First-principles data

Within HSE06 ΔSCF on r²SCAN geometries, Zr on Ga's site in InGaZnO4 in P2/m (Ga and Zn ordered in rows, charge +1, atom: O with 1 Ga at 1.90 Å, 1 Zr at 2.00 Å and 2 Zn at 2.00 to 2.44 Å, 2.0 Å from the defect) (remark: such values missed their lab check) is found to have an O 1s XPS chemical shift vs. the equivalent site in the defect-free crystal of 0.50 eV and an O 1s core-level shift with respect to the site-averaged pristine bulk value of 0.77 eV.

Within ωB97X-D3(BJ), gaseous Rh(PMe3)⁻ (singlet, anion of: (trimethylphosphine)rhodium) (remark: more diffuse functions might bind the anion more; the ion is at best metastable) is found to have a zero-point vibrational energy (ZPVE) of 3.100 eV.

An N atom (bonded to 2 C and Hf, and to W of the surface; one of 3 alike) of intact adsorbed Hf(NMe2)4 on bare W(110) (coverage 0.88 per nm²) was studied in r²SCAN+rVV10 (remark: at best metastable, as a reacted form is lower), where its N–C bond length equals 1.47 Å, its N–Hf bond length equals 2.15 Å, its r(N_ads–W_surf) equals 2.31 Å and its vertical distance above the highest heavy atom of the adsorbate-free surface equals 2.4 Å.

Within transition-state theory on r²SCAN+rVV10, the reaction O-H* + Mo(NtBu)2(NMe2)2 → O-Mo(NtBu)2(NMe2)* + HNMe2 (Mo(NtBu)2(NMe2)2 = bis(tert-butylimido)bis(dimethylamido)molybdenum) at a full inhibitor layer of butylphosphonic acid (bound by BuPO3H2 + OH* → PC4H10O3* + H2O; 5.4 per nm²) on amorphous Al2O3 with 7.2 OH per nm² (1.11 nm² cell, gas at 10 Pa) (remark: not checked against measurements; crowded by its periodic images; from a constrained structure, not a true saddle; one patch of a glass that a learned potential made; the final products' energy is unknown; the reference layer relaxed to a lower form; the slab has a lower form; with estimated vibrations) is found to have a log10 of the net rate per site in s⁻¹ at 150 °C, ignoring competing reactions of -209.9, a log10 of the net rate per site in s⁻¹ at 250 °C, ignoring competing reactions of -170.9 and a log10 of the net rate per site in s⁻¹ at 350 °C, ignoring competing reactions of -144.4.

Within rev-vdW-DF2, an ordered monolayer of the thiol C2H6S (R-SH → RS* + H*, R = ethyl, H* on a surface anion) on bare monoclinic WO3(001) (1.84 molecules per nm², 1 per cell) (remark: this kind of calculation missed its lab check; such changes were mostly too negative; protons moved, so the layer isn't quite the equation's product) is found to have a coating-induced vacuum level shift without band bending of -1.32 eV.

The point defect Feᵢ in 4H-silicon carbide (4H polytype, charge 0, spin 1, about C3v symmetry, nucleus: C with 4 Si at 1.88 to 1.89 Å, 4.63 Å from the atom with the most spin, mean of 3 alike) was studied in r²SCAN on HSE06 geometries (remark: in a test radical the isotropic part was over 25% off the all-electron value), where its ¹³C isotropic hyperfine parameter a_iso equals 4.80 MHz and its ¹³C anisotropic hyperfine parameter b (A∥ = a + 2b) equals 0.83 MHz.

Ti(OMe)4 adsorbed on bare NiSi(010), in the setting Pnma, whose b is the shortest axis (coverage 0.89 per nm², intact) was studied in r²SCAN+rVV10 (remark: partly dissociated, with a bond stretched by over 18%; the thin slab distorts; the surface is metastable, as it has a lower form), where its min. d(Ti–Ni), adsorbate Ti to surface Ni equals 2.36 Å, its min. d(O–Si), adsorbate O to surface Si equals 1.73 Å, its largest-magnitude change in Ti-O bond length on adsorption (signed) equals 0.405 Å and its largest-magnitude change in C-O bond length on adsorption (signed) equals 0.036 Å.

an excess Cu atom dissolved in fluorosilicate glass (SiOF) at 7% F (charge +2, Fermi level at mid-gap, mean over cells' lowest sites) was studied in DD-PBE0 on r²SCAN geometries (remark: not checked against measurements; the glass is a bond-switching model), where its solution energy with a gas-phase Cu atom as reference equals 0.15 eV.

The point defect Sb(S) in 3R-molybdenum disulphide (on the 3a site with 3 Mo neighbours at a mean 2.40 Å) was studied in DD-RSH-CAM (remark: may be too deep; this method missed its lab check), where its acceptor ionization energy (-/0) equals 0.12 eV and its (-/0) CTL below the CBM equals 1.26 eV.

rutile TiO2 with 1 In for Ti and 1 F for O in 8 formula units (lowest arrangement found, stress-free, space group Cm, the ideal rutile cell's axes a ≤ b, single domain at 0 K and fixed strain) was studied in DFT (LDA) (remark: the same calculation in r2SCAN+rVV10 missed its lab check; undoped rutile TiO2 comes out much too soft), where its smallest principal component of the static permittivity tensor equals 64.8, its middle eigenvalue of the static dielectric tensor equals 123 and its largest principal static dielectric constant equals 125.

Within PBEsol (partly with r²SCAN force constants) + 3- and 4-phonon and isotope scattering, wurtzite gallium(III) nitride in No. 186 (remark: not checked against measurements) is found to have a mean phonon relaxation rate 1/τ (T = 300 K, f = 1 THz) of 1.2 ns⁻¹, a mean phonon relaxation rate 1/τ (T = 300 K, f = 1.5 THz) of 2.4 ns⁻¹, a mean phonon relaxation rate 1/τ (T = 300 K, f = 2 THz) of 4.1 ns⁻¹, a mean phonon relaxation rate 1/τ (T = 300 K, f = 3 THz) of 13 ns⁻¹, a mean phonon relaxation rate 1/τ (T = 300 K, f = 4 THz) of 33 ns⁻¹ and a mean phonon relaxation rate 1/τ (T = 300 K, f = 6 THz) of 29 ns⁻¹.

Within rev-vdW-DF2//r²SCAN+rVV10, the reaction O-Ru(C5H5)* + H2O → O-Ru(OH)* + CpH (co-reactant's ligand exchange; following O-H* + RuCp2 → O-Ru(C5H5)* + CpH; the grafted Ru is bonded to one O and one OH of the surface) on alpha-cristobalite SiO₂ (101) surface, single silanol coverage 4.9 /nm² (1.63 nm² cell) (remark: r2SCAN+rVV10 missed its lab check on barriers; a lower path may exist; a spin crossing wasn't calculated) is found to have an activation barrier relative to the adsorbed state of 1.20 eV, an apparent activation energy (TS relative to the separated reactants) of 0.29 eV, an E_b,rev from an intermediate state of 0.46 eV and an energetic span δE, max(E_j − E_i) with state j after state i, desorption included of 3.49 eV.